| Crystal | Space group | Functional | Remark | Result |
|---|---|---|---|---|
| ordered Fe₂Ga₀.₅Al₂.₅ | P4/mmm, #123 | PBEsol | - | elastic stiffness constant C13 118.2 GPa; elastic stiffness constant C33 169.4 GPa; elastic stiffness constant C44 119.2 GPa; largest local magnetic moment (spin contribution) 0.677 Bohr magnetons; VRH Poisson's ratio 0.260; polycrystalline longitudinal sound velocity 6.768 km/s |
| Mg₂Al₂Se₃Te₂ | P-3m1, #164 | PBEsol+D3(BJ) | - | elastic stiffness constant C13 20.28 GPa; elastic stiffness constant C33 76.85 GPa; elastic stiffness constant C44 17.27 GPa; VRH Poisson's ratio 0.274 |
| BaSr3S4 | P4/mmm | PBEsol | - | elastic stiffness constant C13 18.30 GPa; elastic stiffness constant C33 116.7 GPa; elastic stiffness constant C44 23.33 GPa; VRH Poisson's ratio 0.244; polycrystalline longitudinal sound velocity 4.872 km/s; transverse wave speed cT in a polycrystalline solid 2.835 km/s |
| ScPd₂Cu | I4/mmm, #139 | PBEsol | - | elastic stiffness constant C13 133.6 GPa; elastic stiffness constant C33 196.1 GPa; elastic stiffness constant C44 78.35 GPa; VRH Poisson's ratio 0.331; polycrystalline longitudinal sound velocity 5.072 km/s; transverse wave speed cT in a polycrystalline solid 2.547 km/s |
| MgCoNi₂N | P4/mmm, #123 | r2SCAN | - | elastic stiffness constant C13 104.3 GPa; elastic stiffness constant C33 374.1 GPa; elastic stiffness constant C44 80.23 GPa; largest local magnetic moment (spin contribution) 1.509 Bohr magnetons; VRH Poisson's ratio 0.293; polycrystalline longitudinal sound velocity 6.766 km/s |
| Mn₄Co₅Ni | P4/mmm, #123 | PBEsol | - | elastic stiffness constant C13 152.1 GPa; elastic stiffness constant C33 222.1 GPa; elastic stiffness constant C44 141.9 GPa; largest local magnetic moment (spin contribution) 2.712 Bohr magnetons; VRH Poisson's ratio 0.292 |
| ScFe₆Ge₄ | R-3m, #166 | PBEsol | not the ground state | elastic stiffness constant C13 84.33 GPa; elastic stiffness constant C33 280.8 GPa; elastic stiffness constant C44 56.68 GPa; largest local magnetic moment (spin contribution) 1.730 Bohr magnetons; VRH Poisson's ratio 0.294; polycrystalline longitudinal sound velocity 5.739 km/s |
| TaAu₂Cu | P4/mmm, #123 | PBEsol | - | elastic stiffness constant C13 179.8 GPa; elastic stiffness constant C33 209.4 GPa; elastic stiffness constant C44 110.6 GPa; VRH Poisson's ratio 0.368; polycrystalline longitudinal sound velocity 3.945 km/s; transverse wave speed cT in a polycrystalline solid 1.804 km/s |